Simulation summary

Interstitial Au in rock-salt PbSe (space group Fm-3m) was studied in DD-RSH-CAM, where its nearest-neighbour Au–Se distance, charge state +1 equals 2.43 Å.